Calculated properties

According to r2SCAN meta-GGA, indium interstitial near the heterointerface of an amorphous HfO2 film on amorphous In3GaZn2O8 (0.5 Å inward from interface 1 in amorphous HfO2, bonded to 5 O at q = +3 and to 5 O + 1 Zn at q = +1) (remark: one site in one model; a metastable level in HSE06; includes a wider rearrangement of the stack; the defect moves or rebonds away from this site; not converged with the cell's size; the same calculation in HSE06 missed its lab check) has an ε(+2/+1) − E_VBM, a-In3GaZn2O8 of 0.65 eV.